crystal & space group & functional & remark & result \\
\hline
SrRuZnH$_{6}$ & R3m & r²SCAN+D3(BJ)+SOC & - & harmonic mean of the directional hole effective masses 6.212 m₀ \\
ZnCdGeSe$_{4}$ & I-4 & DFT (LDA) & - & harmonic mean of the directional hole effective masses 0.274 m₀; Hill-averaged shear modulus G$_{H}$ 18.66 GPa; E$_{Hill}$ 48.24 GPa; ω$_{max}$(Γ) of the simulation cell 276.1 cm-1; excess enthalpy over a mechanical mixture of I-42m Cd$_{2}$GeSe$_{4}$ and I-42m Zn$_{2}$GeSe$_{4}$ 1.465 meV atom⁻¹; polycrystalline Poisson's ratio ν (Hill average) 0.293 \\
GaPSiSe & P3m1 & r²SCAN+rVV10 & - & harmonic mean of the directional hole effective masses 0.359 m₀ \\
LiK$_{2}$AgO$_{2}$ & I4/mmm & DFT-r2SCAN & - & harmonic mean of the directional hole effective masses 2.018 m₀ \\
Cu₂ZnTiS₂Se₂ & #42 & DFT-r2SCAN & - & harmonic mean of the directional hole effective masses 0.964 m₀ \\
MgSnAs$_{2}$ & Pna2$_{1}$ & r²SCAN+D3(BJ) & - & harmonic mean of the directional hole effective masses 0.263 m₀ \\
RbLi₂BiBr₆ & No. 148 & r²SCAN+D4 & - & harmonic mean of the directional hole effective masses 2.188 m₀ \\
Sr$_{4}$SnGeO$_{8}$ & C2/m & DFT-PBEsol & doubtful & harmonic mean of the directional hole effective masses 1.408 m₀ \\
BaCa$_{2}$Sb$_{2}$ & P-3m1 & GLLB-SC & - & harmonic mean of the directional hole effective masses 0.570 m₀ \\
InFeB$_{2}$O$_{6}$ & R-3 & r²SCAN+rVV10 & not the ground state & harmonic mean of the directional hole effective masses 1.741 m₀; maximum site-projected spin moment 4.133 μ_B \\
YIn$_{4}$P$_{5}$ & I-4m2 & r²SCAN+D3(BJ)-ATM & - & harmonic mean of the directional hole effective masses 0.400 m₀ \\
BaSr$_{3}$CaO$_{5}$ & Cm & DFT-HSE06 & doubtful & harmonic mean of the directional hole effective masses 0.866 m₀ \\
LaThN2I & P21/m & DFT-r2SCAN & doubtful & harmonic mean of the directional hole effective masses 1.625 m₀ \\
BeCdGe$_{2}$As$_{4}$ & I-4 & DFT-r2SCAN & - & harmonic mean of the directional hole effective masses 0.133 m₀ \\
Rb$_{2}$AsCl$_{5}$ & I4mm & vdW-DF-cx & doubtful & harmonic mean of the directional hole effective masses 2.197 m₀ \\
ZrSi$_{4}$C$_{5}$ & I-4 & DFT-PBEsol & - & harmonic mean of the directional hole effective masses 1.290 m₀; Hill-averaged shear modulus G$_{H}$ 98.28 GPa; E$_{Hill}$ 253.4 GPa; elastic stiffness constant C$_{11}$ 306.7 GPa; elastic stiffness constant C$_{12}$ 135.2 GPa \\